Computed values

We ran PBEsol at r2SCAN's lattice on the (Oᵢ + Pt_Si) complex in diamond cubic Si [Fd3̄m, cubic] (charge 0, Cs symmetry, local vibrational mode: the highest of 2, an asymmetric Si-O-Si stretch) and found that its harmonic wavenumber for a supercell of 64 lattice sites with single-k-point sampling is 1066 cm^-1.
When the gas-phase reaction GaCl2(NEt2) → GaCl2(NHEt) + C2H4 is calculated with ωB97M-V//PBE0-D3(BJ) (remark: not checked against measurements), the ΔH‡ (298 K), one step is 306.4 kJ/mol, the Gibbs free energy of activation at 298 K and 1 bar (one step) is 305 kJ/mol, the Gibbs free energy of activation at 500 K and 1 bar (one step) is 304 kJ/mol and the Gibbs free energy of activation at 700 K and 1 bar (one step) is 302 kJ/mol.
When bis(ethylcyclopentadienyl)ruthenium adsorbed on a full inhibitor layer of acetylacetone (enol) (bound by Hacac + OH* → C5H7O2* + H2O; 2.0 per nm²) on amorphous TiO2 with 4.1 OH per nm² (1.46 nm² cell) is calculated with rev-vdW-DF2//r2SCAN+rVV10 (remark: not checked against measurements; includes a rearrangement of the surface; one patch of a glass that a learned potential made), the adsorption energy for molecular (undissociated) adsorption, negative if favourable is -0.96 eV.
We ran r²SCAN on an O atom (bonded to 2 In, 1 Ga and 1 Zn; 3.90 Å from the defect) at an O vacancy holding one H (charge -1; as H on metal; the missing O was bonded to 1 In, 1 Ga and 1 Zn; nearest metals Zn at 1.5 Å, Ga at 1.9 Å, In at 2.2 Å, Zn at 2.7 Å and In at 3.1 Å) in low-density amorphous structure of InGaZnO₄ at 5.24 grams per cubic centimetre (remark: such values missed their lab check; a learned potential made the glass; metals trap two of the electrons, and in HSE06 such forms are almost never as stable as charge +1) and found that its ¹⁷O NMR quadrupolar coupling parameter C_Q is 1.80 MHz and its EFG asymmetry parameter η is 0.86.
When the etch step *AlBr + *Br → AlBr2(g) (the Al is an adatom, and takes Br from the terrace) on Al(111) with 0.9×10¹⁴ Br/cm² on its terrace (surface unit cell of 1.10 nm²) is calculated with r2SCAN+rVV10 (remark: not checked against measurements; the open-shell product is less sure; the saddle may be that of another motion), the maximum energy climb along the path through desorption, from any state to a later one is 2.29 eV.
When the gas-phase reaction CH3N(CH3)CH2C(CH3)O → CH3N(CH2)CH3 + CH3CO is calculated with PBE0-D3(BJ) (remark: not checked against measurements), the ΔH_rxn at 298 K is 298.2 kJ/mol and the ΔS at 298 K and 1 bar is 193 J/(mol K).
When the aqueous acid–base equilibrium [Co(C₆H₆O₇)(H₂O)₃] ⇌ H⁺ + [Co(C₆H₅O₇)(H₂O)₃]⁻ (ligand, in any protonation state: citrate) is calculated with PBE0-D3(BJ)/SMD//B3LYP-D4 with no outer waters and a literature proton hydration energy (remark: the same calculation in ωB97M-V/SMD missed its lab check; the method's mean absolute error on like measurements is 4.1 log units), the pK_a at 25 °C is 4.7.
We ran LDA on r2SCAN+rVV10 geometries on a free-standing (100) film of 6 cation layers cut from non-polar orthorhombic (Pbcn) Hf0.5Zr0.5O2 (indexed on a 4.9 × 5.7 × 5.2 Å cell, Hf and Zr in alternate planes, with 2 H2O taken up on each face per 30 Å² cell) (remark: not checked against measurements) and found that its excess energy over the bulk monoclinic (P21/c) polymorph and free H₂O molecules at 0 K is 81.5 meV per cation and its parent-crystal ΔE vs. bulk monoclinic (P21/c) is 194.4 meV per cation.
We ran rev-vdW-DF2 on TiHF₃* on Al-terminated Al₃Ti(110) and found that its minimum Ti-Ti bond length between adsorbate and surface is 2.63 Å, its shortest Ti-Al distance (adsorbate Ti, surface Al) is 2.81 Å, its shortest F-Al distance (adsorbate F, surface Al) is 1.85 Å, its shortest H-Al distance (adsorbate H, surface Al) is 1.75 Å, its r_max(Ti–F), adsorbate-internal bonds is 2.03 Å and its Ti–H bond distance in the adsorbate is 1.88 Å.
We ran transition-state theory on rev-vdW-DF2//r2SCAN+rVV10 on the reaction iPrOH → OiPr* + H* (by O-H scission, opening one of the surface's Si-O bonds; iPrOH = isopropanol) on amorphous SiO2 with 4.1 OH per nm² (1.45 nm² cell, gas at 10 Pa) (remark: this method missed its lab check on sticking probabilities; a higher saddle may lie on the way; a lower path may exist; one patch of a glass that a learned potential made; the slab has a lower form; with estimated vibrations) and found that its Ea(from adsorbed state, 250 °C) in the Arrhenius rate law is 1.32 eV, its log10 k_fwd (k_fwd in s⁻¹, adsorbed reactant) at 250 °C is 0.3, its lg(k_rev/s⁻¹), T = 250 °C is 2.6 and its log10 of the forward turnover frequency in s⁻¹ at 250 °C, neglecting the reverse reaction is -3.4.
When tricarbonyl(trimethylenemethane)ruthenium adsorbed on a full inhibitor layer of benzenethiol (bound by PhSH → C6H5S* + ½ H2; 5.4 per nm²) on bare Cu(111) (1.48 nm² cell, gas at 10 Pa) is calculated with transition-state theory on r2SCAN+rVV10 (remark: not checked against measurements; with estimated vibrations), the lg θeq for molecular adsorption at 250 °C, with no reactions considered is -10.7.
We ran HSE06 on C on Si's site with added H near the interface of SiO2 on the polar faces of 4H-SiC (5.8 Å into the 4H-SiC from interface 1, the Si face, (0001), of 4H-SiC against SiO2) (remark: one site in one model; not checked against measurements) and found that its binding energy relative to an isolated H atom with the Fermi level at the conduction band minimum of 4H-SiC (positive = bound) is 2.27 eV.
We ran harmonic transition-state theory on RPBE//rev-vdW-DF2 on the reaction RuCp2* → Ru(cyclo[CCHCHCHCH])(Cp)* + H* on Al-terminated RuAl(100) precovered with 22.3 Ru per nm² (1.61 nm² cell) (remark: the barrier may be far too high, as the path may not begin at the reactant's lowest pose; the program warned about an electronic state; the search may have missed a lower arrangement of the layer; may be too fast, as any rise to the separated fragments isn't counted) and found that its log10 of the fraction of gas-phase collisions with the surface that lead to reaction at 300 °C is 0.0.
We ran B2GP-PLYP-D3(BJ)//ωB97X-D3(BJ) on the gas-phase dissociative electron attachment e⁻ + PCl2(NHtBu) → PCl(NHtBu)⁻ + Cl (remark: not checked against measurements) and found that its thermodynamic threshold energy at 0 K is 2.21 eV.
We ran ωB97M-V//ωB97X-D3(BJ) on the gas-phase dissociative ionization e⁻ + IrCl(PF3) → IrCl⁺ + PF3 + 2 e⁻ (remark: not checked against measurements) and found that its thermodynamic threshold energy at 0 K is 11.27 eV.
We ran r2SCAN+rVV10 on the PH₃ adsorption complex on clean Ni(111) (coverage 1.20 per nm², reacted: split into PH (on Ni) and 2 × H (on Ni), 2 P-H bonds opened) (remark: this method missed its lab check; other products may be lower) and found that its adsorption energy with surface reaction, referenced to the gas-phase molecule (exothermic negative) is -2.72 eV.